Simulation summary

Compound; Space group; System; Functional; Remark; Result
Gd/Ta co-substituted Pca2₁ HfO2 (Gd on 12.5% of cation sites, Ta on 12.5% of cation sites); -; no applied stress, random alloy modelled by one Hf24Gd4Ta4O64 SQS, single-domain, axis convention: 1 the longest axis, 3 parallel to P on the fluorite-referenced branch; r2SCAN+rVV10; not checked against measurements; "33 component of the piezoelectric strain tensor d -3.0 pm/V; 31 component of the piezoelectric strain tensor d -3.8 pm/V; 32 component of the piezoelectric strain tensor d -1.7 pm/V; 15 component of the piezoelectric strain tensor d -3.1 pm/V; 24 component of the piezoelectric strain tensor d 8.1 pm/V; effective piezoelectric coefficient d33,f of a clamped film along c -4.67 pm/V"
non-crystalline SiO2 with 4.1 surface OH groups per square nanometer; -; "reaction [C8H11O2Si]* + Mo(CO)6 → [C8H11O2Si]Mo(CO)5* + CO at a full inhibitor layer of trimethoxy(phenyl)silane (bound by SiPh(OMe)3 + H* → SiC8H11O2* + CH4O; 2.1 per nm²), lateral cell area 1.45 nm², under 10 Pa of gas"; transition-state theory on ωB97M-V//r2SCAN+rVV10; "not checked against measurements; one patch of a glass that a learned potential made; the slab has a lower form; with estimated vibrations"; "log₁₀ of the net reaction rate per surface site (s⁻¹) at 150 °C, side reactions ignored -6.5; log₁₀ of the net reaction rate per surface site (s⁻¹) at 250 °C, side reactions ignored -5.2; log₁₀ of the net reaction rate per surface site (s⁻¹) at 350 °C, side reactions ignored -4.2"
gaseous FeCl3; -; name: iron trichloride; binary-encounter-Bethe (BEB) theory on Hartree-Fock orbitals with an ωB97M-V threshold; "not checked against measurements; Hartree-Fock's electronic state may differ from DFT's"; "total electron ionization cross section at 100 eV 11.1 Å²; total electron ionization cross section at 200 eV 8.88 Å²; total electron ionization cross section at 500 eV 5.28 Å²; total electron ionization cross section at 1000 eV 3.23 Å²"
gas-phase dissociative ionization e⁻ + BHMe2 → BHMe⁺ + CH3 + 2 e⁻; -; -; ωB97M-V//ωB97X-D3(BJ); not checked against measurements; thermochemical threshold at 0 K 11.37 eV
Si monovacancy on the Si termination of CrB-type ScSi(110); -; bulk-truncated surface, most stable termination; RPBE; "the same calculation in r2SCAN missed its lab check on pure metals' adatoms; a lower path may exist; uses lower magnetic states in which it wasn't relaxed; this ideal face wouldn't be stable in equilibrium"; "migration barrier across [001] 1.98 eV; Arrhenius activation energy for diffusion (formation + migration) at right angles to [001], stoichiometric material at 300 °C 2.26 eV"
Rh2Si; Pnma; Rh-Si divacancy; r²SCAN; "not checked against measurements; a lower path may exist"; "migration volume along b -1.2 Å^3; harmonic transition state theory (hTST) attempt frequency for jumps along b 51 THz; unstable-mode frequency (magnitude) at the saddle point for diffusion along the b axis 1.4 THz"
a free-standing (101) film of 8 cation layers cut from polar orthorhombic (Pca21) ZrO2; -; polar axis c, 1×2 cell, with 1 × (O²⁻ added on the positive face and O²⁻ taken off on the negative face) per 74 Å² cell; r2SCAN+rVV10; not checked against measurements; "average bond length in cation layer 1 from the positive polar surface 2.050 Å; average bond length in cation layer 2 from the positive polar surface 2.145 Å; average bond length in cation layer 3 from the positive polar surface 2.150 Å; average bond length in cation layer 4 from the positive polar surface 2.148 Å; average bond length in cation layer 5 from the positive polar surface 2.150 Å; average bond length in cation layer 6 from the positive polar surface 2.148 Å"
3C-silicon carbide; -; Br_C; r2SCAN with HSE06 band edges; an unsure finite-size correction; "0–0 transition energy for hole capture starting from charge state +2 1.42 eV; lattice relaxation energy for hole capture by the +2 charge state 0.13 eV; average phonon energy ⟨ħω⟩ for hole trapping at a defect of charge +2 78 meV; lower bound on the Huang–Rhys factor S for hole capture in charge state +2 1.7; classical hole capture barrier from the configuration coordinate diagram (initial charge +2) 3.13 eV; luminescence band width at 300 K for capture of a hole by the defect with charge +2 0.25 eV"
amorphous 1:3:6 indium-gallium-zinc oxide; -; "O atom (bonded to 3 Ga; 3.74 Å from the defect) at an O vacancy holding one H (charge +1; as H on metal; the missing O was bonded to 1 Ga and 3 Zn; nearest metals Zn at 1.7 Å, Zn at 1.9 Å, Zn at 2.2 Å, Ga at 2.9 Å and Zn at 2.9 Å)"; r²SCAN; "not checked against measurements; a learned potential made the glass; without the cell's charged background, about 0.2 eV higher per unit of positive charge; with the core hole its sign may differ"; "ΔEB(O 1s, initial state) with respect to the pristine-film O average 0.55 eV; defect-induced initial-state shift in the O 1s binding energy of the same atom -0.08 eV"
gas-phase dissociation ZrEtCl⁺ → ZrEt + Cl⁺; -; -; ωB97M-V//ωB97X-D3(BJ); "not checked against measurements; a ground state's spin is unsure"; dissociation energy at 0 K 11.98 eV
gas-phase ion-pair formation e⁻ + Ir(hfac)(C2H4)2 → Ir(hfac)(C2H4)⁻ + C2H4⁺ + e⁻; -; hfac: hexafluoroacetylacetonato; B2GP-PLYP-D3(BJ)//ωB97X-D3(BJ); not checked against measurements; thermochemical threshold at 0 K 10.74 eV
silicon (Si); -; nearest-neighbor Au_Si–C_i pair, charge state 0, total spin 3/2, point group approx. Cs; PBEsol on HSE06 geometries; "a state with opposed spins is lower; the ground state is unsure; not a gapped ground state in this method"; "total gold spin population 0.24 electrons; total carbon spin population 0.44 electrons; total silicon spin population 2.32 electrons"